DFT results

Formula  Space group  System  Functional  Remark  Result
clean Cu(111)  -  ordered monolayer of the thiol C6H5F9S (R-SH → RS* + ½ H2, R = 1H,1H,2H,2H-perfluorohexyl), 3.64 molecules/nm², 2 per cell  rev-vdW-DF2  this kind of calculation missed its lab check; without the metal adatoms that real thiolates bind; such changes were mostly too negative  coating-induced work function change 0.27 eV
zinc-blende BN  -  B_i center, charge 0, spin 1/2, about C2v symmetry, nucleus: B with 3 N at 1.54 to 1.57 Å and 1 B at 1.55 Å, 2.33 Å from the atom with the most spin, mean of 2 alike  PBEsol on HSE06 geometries  -  isotropic ¹¹B hyperfine coupling constant 81.6 MHz; b(¹¹B) (A∥ = a + 2b) 15.4 MHz; ¹¹B nuclear quadrupole coupling eQV_zz/h -1.66 MHz; ∫(ρ↑ − ρ↓) dV over the atom's Voronoi cell 0.131 electrons
atomic fluorine adsorbate on unpassivated MgO(100)  -  adsorbate density 0.71 nm^-2  RPBE-D3//r2SCAN+rVV10  not checked against measurements  adsorption energy E_ads (negative = exothermic) -2.04 eV; ΔE_ads relative to ½ F2(g) -1.06 eV
amorphous 1:1:4 indium-gallium-zinc oxide  -  Zn atom (bonded to 4 O; 2.42 Å from the defect) at an O vacancy holding two H (charge 0; as two H on metals; the missing O was bonded to 1 In and 3 Zn; nearest metals Zn at 1.9 Å, Zn at 2.1 Å, Zn at 2.3 Å, In at 2.6 Å and Zn at 3.1 Å)  LAK on r2SCAN geometries  such values missed their lab check; a learned potential made the glass  ⁶⁷Zn C_Q 23.1 MHz
Zr3Si  P42/n  -  optB88-vdW//rev-vdW-DF2  -  formation enthalpy at 298 K including harmonic vibrational contributions -0.542 eV/atom
thermal ALD of TiSi2 on Si-terminated C54-TiSi2(111) from Ti(N(CH3)2)3Cp, then SiH4  -  doses: 10 Pa for 2 s then 100 Pa for 10 s, with 5 s purges  a mean-field microkinetic model on rev-vdW-DF2 (worse than guessing on published processes)  this model missed its lab check; the model has no sink for the precursor's carbon, so any that stays limits growth; saturation is unsure, as dense layers rebuild the surface; no growth of TiSi2, with solid SiC favoured; that may be false, as this functional puts deposition too far uphill  net growth per cycle (GPC) of Si at 400 °C 0.00 atoms/nm²; net growth per cycle (GPC) of Ti at 400 °C 0.00 atoms/nm²
gaseous NiPr2  -  name: diisopropylaminyl radical  B2GP-PLYP-D3(BJ)//ωB97X-D3(BJ)  not checked against measurements  vertical ionisation energy (VIE) 8.75 eV; adiabatic ionization energy (rearranged cation) 5.05 eV; vertical electron affinity 0.47 eV; VDE of the anion 0.88 eV
Cu atom at an interstitial site inside a suspended 2H-MoTe2 monolayer  -  -  HSE06 hybrid DFT  not checked against measurements  neutral defect formation energy referenced to fcc Cu 2.06 eV
surface reaction CH3C(CH2)(CH3)NH2(ads) + O(ads) → CH3C(CH)(CH3)NH2(ads) + OH(ads) on Ru(0001)  -  -  rev-vdW-DF2  not checked against measurements  reaction energy at infinite separation of the adsorbed species 0.40 eV
the aqueous cleavage of the Ga-Sb bond of Ga(OH)2(H2O)-SbH2 (a cluster model of GaSb) by water  -  3 further explicit waters, in pure water, hydrolysis  LC-ωPBE-D3(BJ)/SMD//B3LYP-D4  this method missed its lab check; the metal has fewer neighbors than in many solids, so may react far more easily than its film; the metal may hold too few waters; ωB97M-V's barriers on metals are below measured ones  ΔG‡ at 25 °C (maximum rise in G from the reactants or any prior minimum) 87.5 kJ/mol; log10 of the Eyring rate constant per bond (s⁻¹) in pure water at 25 °C -2.5
zinc-blende GaAs  F-43m  interstitial H next to interstitial H, charge 0, Cs but nearly D2d symmetry  RPBE at r2SCAN's lattice  -  H-H bond distance at the defect in a 64-site cell with one k-point 0.756 Å
unsupported monoclinic θ-Al2O3(100) film (C2/m, 4 cation layers)  -  indices based on a 11.8 × 2.9 × 5.6 Å unit cell, bare surfaces  HSE06 on r2SCAN+rVV10 geometries  not checked against measurements  specific surface energy (mean of both faces) 0.67 J m⁻²; energy relative to the bulk α (corundum, R-3c) phase 215.5 meV per cation; energy of the crystal that it was cut from relative to the bulk α (corundum, R-3c) phase 44.9 meV per cation; abs(E_vac(top face) − E_vac(bottom face)) 0.00 eV
hydroxylated bixbyite Y2O3 (111) slab, 3.1 bridging OH per nm², 2.1 OH per nm² replaced by Cl  -  1.94 nm² slab cell  r2SCAN+rVV10  -  mean Bader charge before modification of surface Y bonded to 1 Cl of the added atoms 2.23 e; mean Bader charge of surface Y bonded to 1 added Cl, after modification 2.21 e; dbb(Y–O), mean over intact back bonds, before modification, surface Y bonded to 1 added Cl 2.276 Å; dbb(Y–O), mean over intact back bonds, after modification, surface Y bonded to 1 added Cl 2.265 Å
5-layer stack of WSe2 in AbA BcB CbC BaB AcA stacking  -  stacking listed bottom to top, anions in uppercase  optB86b-vdW  not checked against measurements  V_2 − V_1 (mean electrostatic potential at each layer's atoms, layers numbered from the bottom) -40.3 mV; V_3 − V_2 (mean electrostatic potential at each layer's atoms, layers numbered from the bottom) -1.5 mV; V_4 − V_3 (mean electrostatic potential at each layer's atoms, layers numbered from the bottom) -50.2 mV; V_5 − V_4 (mean electrostatic potential at each layer's atoms, layers numbered from the bottom) -58.5 mV
gas-phase reaction ScEt3 → ScEt2 + Et  -  -  a collision-limit estimate on r2SCAN-D4//PBE0-D3(BJ)  not checked against measurements  log10 of the upper limit to the high-pressure-limit rate constant (s⁻¹) at 200 °C -10.0; log10 of the upper limit to the high-pressure-limit rate constant (s⁻¹) at 300 °C -4.9; log10 of the upper limit to the high-pressure-limit rate constant (s⁻¹) at 400 °C -1.3
4H-SiC  -  O_i–N_i complex, 4H polytype, charge -1, Cs symmetry, local vibrational mode: the highest of 5, mainly a stretch of C-N  RPBE at r2SCAN's lattice  -  harmonic vibrational frequency 1249 cm^-1
ZnO  -  As_Zn center, defect charge +3, concentration 1e20 cm⁻³, carrier-phonon scattering not included  PBEsol (partly with r2SCAN force constants) + T-matrix and Boltzmann transport  the same calculation in r2SCAN missed its lab check on dopants that give free carriers; the longest shear waves are probably too slow  average phonon-defect scattering rate at 0.5 THz due to the mass difference only 0.00027 ns⁻¹; average phonon-defect scattering rate at 1 THz due to the mass difference only 0.0043 ns⁻¹
gaseous CoCp(NH3)  -  name: ammine(cyclopentadienyl)cobalt  binary-encounter-Bethe (BEB) theory on Hartree-Fock orbitals with an ωB97M-V threshold  not checked against measurements; Hartree-Fock's electronic state may differ from DFT's  total ionization cross section at an incident electron energy of 50 eV 15.6 Å²; total ionization cross section at an incident electron energy of 70 eV 16.6 Å²; total ionization cross section at an incident electron energy of 100 eV 16.3 Å²; total ionization cross section at an incident electron energy of 200 eV 13.3 Å²; total ionization cross section at an incident electron energy of 500 eV 8.14 Å²; total ionization cross section at an incident electron energy of 1000 eV 5.04 Å²
GaN  -  H_i–O_N complex, charge 0, atom: Ga with 1 O at 1.92 Å and 3 N at 1.92 to 1.94 Å, 1.9 Å from the defect  PBEsol ΔSCF on r2SCAN geometries  such values missed their lab check, which had only other elements  ΔEB(Ga 2p) relative to the perfect crystal 0.30 eV
polar orthorhombic (Pca2_1) ZrO2, Gd on 6.25% of cation sites, Si on 3.12% of cation sites, compensating O vacancies on 1.56% of O sites  -  fully relaxed, single Zr29Gd2SiO63 SQS  DFT (PBEsol)  not checked against measurements  a lattice parameter 5.259 Å; b 5.072 Å; lattice parameter c 5.096 Å
ZnGaInO4  #10  O_i–Mg_Zn complex, Ga and Zn ordered in rows, charge -2, atom: Mg with 6 O at 2.00 to 2.22 Å, part of the defect  r2SCAN ΔSCF  such values missed their lab check, which had only other elements; the frozen core may make Mg's shifts 10 to 20% too large  Mg 2p core-level binding energy shift relative to substitutional Mg on the Zn site in charge state 0 -0.83 eV; initial-state component of the Mg 2p XPS chemical shift, referenced to magnesium substituting for zinc in the 0 charge state -0.82 eV; final-state component of the Mg 2p CLS (vs. Mg_Zn with q = 0) -0.01 eV
tetragonal (P42/nmc) Hf0.5Zr0.5O2 with Be on 3.12% of the cation sites and compensating vacancies on 1.56% of the O sites  -  clamped to the polar phase's (001) plane at -2% biaxial strain, in its own lowest orientation, one quasi-random Zr16Hf15BeO63 cell  r2SCAN meta-GGA  not checked against measurements; the tetragonal cell is distorted, and is tetragonal only on average  calculated bandgap (counting any defect levels) 4.57 eV
AlBr adspecies on the Al termination of Al3Ti(110)  -  -  detailed balance with unit sticking on r2SCAN+rVV10//rev-vdW-DF2  the same calculation in rev-vdW-DF2 missed its lab check on binding energies  log10 of the desorption rate constant in s⁻¹ at 200 °C -10.6; log10 of the desorption rate constant in s⁻¹ at 300 °C -6.0; log10 of the desorption rate constant in s⁻¹ at 400 °C -2.8
gas-phase reaction between MoO2I2 and H2O yielding the addition product MoO(OH)2I2  -  -  PW6B95-D3(BJ)//ωB97X-D3(BJ)  not checked against measurements  enthalpy change of the reaction at 298 K 2.7 kJ/mol